## Au6MgCa2 in P-3m1
r2SCAN results
average Bader volume per Ca atom: 13.7 Å^3
average Bader volume per Mg atom: 5.8 Å^3
average Bader volume per Au atom: 25.6 Å^3

## Zn4PdSr2Si3 in P-4m2
r2SCAN results
average Bader volume per Sr atom: 18.1 Å^3
average Bader volume per Pd atom: 21.6 Å^3
average Bader volume per Zn atom: 16.0 Å^3
average Bader volume per Si atom: 22.9 Å^3

## ruthenium monoboride in Immm
r2SCAN results
average Bader volume per Ru atom: 13.6 Å^3
average Bader volume per B atom: 6.9 Å^3

## V2GaMn2Se8 in Imm2
r2SCAN results
average Bader volume per Mn atom: 10.9 Å^3
average Bader volume per Ga atom: 15.2 Å^3
average Bader volume per V atom: 10.5 Å^3
average Bader volume per Se atom: 28.5 Å^3

## CoEuAs2 in Cmcm
r2SCAN results
average Bader volume per Eu atom: 18.8 Å^3
average Bader volume per Co atom: 12.8 Å^3
average Bader volume per As atom: 21.9 Å^3

## NpSr2Rb3O6 in C2/m
r²SCAN+U results
average Bader volume per Rb atom: 24.7 Å^3
average Bader volume per Sr atom: 17.4 Å^3
average Bader volume per Np atom: 15.5 Å^3
average Bader volume per O atom: 16.6 Å^3

## In5LaSr4 in P4/mmm
r2SCAN results
average Bader volume per Sr atom: 21.8 Å^3
average Bader volume per La atom: 26.9 Å^3
average Bader volume per In atom: 43.0 Å^3

## NiLa2Ge in P2_1/m
r2SCAN results
average Bader volume per La atom: 25.8 Å^3
average Bader volume per Ni atom: 22.5 Å^3
average Bader volume per Ge atom: 28.4 Å^3

## TiPaRhO6 in P4_2nm
r2SCAN results
average Bader volume per Rh atom: 12.0 Å^3
average Bader volume per Pa atom: 15.5 Å^3
average Bader volume per Ti atom: 7.0 Å^3
average Bader volume per O atom: 12.4 Å^3

## potassium trithiostannate in P-1
r²SCAN+rVV10 results
average Bader volume per K atom: 22.0 Å^3
average Bader volume per Sn atom: 18.8 Å^3
average Bader volume per S atom: 37.5 Å^3

## Pd6La2P in R-3m
r2SCAN results
average Bader volume per La atom: 19.8 Å^3
average Bader volume per Pd atom: 18.6 Å^3
average Bader volume per P atom: 15.4 Å^3

## KYCl4 in P2/c
r²SCAN+rVV10 results
average Bader volume per K atom: 20.6 Å^3
average Bader volume per Y atom: 14.4 Å^3
average Bader volume per Cl atom: 34.6 Å^3

## MnWZr in Imma
r2SCAN results
average Bader volume per Zr atom: 14.6 Å^3
average Bader volume per W atom: 21.2 Å^3
average Bader volume per Mn atom: 14.9 Å^3

## AlMg6Y in Amm2
r2SCAN results
average Bader volume per Y atom: 21.5 Å^3
average Bader volume per Mg atom: 16.0 Å^3
average Bader volume per Al atom: 50.3 Å^3

## Cu2MoO7Se in P2_1/c
r²SCAN+U+rVV10 results
average Bader volume per Cu atom: 9.9 Å^3
average Bader volume per Mo atom: 11.0 Å^3
average Bader volume per Se atom: 13.6 Å^3
average Bader volume per O atom: 14.6 Å^3

## VCr2K3Te6 in C2/m
r²SCAN+rVV10 results
average Bader volume per K atom: 22.1 Å^3
average Bader volume per Cr atom: 12.7 Å^3
average Bader volume per V atom: 12.6 Å^3
average Bader volume per Te atom: 40.9 Å^3

## Ga2Cu3Sc in P6_3/mmc
r2SCAN results
average Bader volume per Sc atom: 10.9 Å^3
average Bader volume per Cu atom: 14.8 Å^3
average Bader volume per Ga atom: 15.6 Å^3

## Mo6WV in Cmmm
r2SCAN results
average Bader volume per V atom: 10.7 Å^3
average Bader volume per W atom: 17.1 Å^3
average Bader volume per Mo atom: 15.9 Å^3

## Fe5CaSi3 in Cmcm
r2SCAN results
average Bader volume per Ca atom: 13.5 Å^3
average Bader volume per Fe atom: 13.0 Å^3
average Bader volume per Si atom: 17.6 Å^3

## Cr3Ta3N in Fd-3m
r2SCAN results
average Bader volume per Ta atom: 14.9 Å^3
average Bader volume per Cr atom: 12.8 Å^3
average Bader volume per N atom: 9.8 Å^3

## Ba2Cu3GaSn4 in P-4m2
r2SCAN results
average Bader volume per Ba atom: 26.5 Å^3
average Bader volume per Cu atom: 18.7 Å^3
average Bader volume per Ga atom: 20.9 Å^3
average Bader volume per Sn atom: 27.8 Å^3

## Au2Ba7N2 in C2/m
r2SCAN results
average Bader volume per Ba atom: 45.2 Å^3
average Bader volume per Au atom: 57.7 Å^3
average Bader volume per N atom: 25.6 Å^3

## ZnHf2C in R-3m
r2SCAN results
average Bader volume per Hf atom: 13.9 Å^3
average Bader volume per Zn atom: 22.4 Å^3
average Bader volume per C atom: 13.7 Å^3

## GaCoGe in Pnma
r2SCAN results
average Bader volume per Co atom: 12.0 Å^3
average Bader volume per Ga atom: 14.2 Å^3
average Bader volume per Ge atom: 16.9 Å^3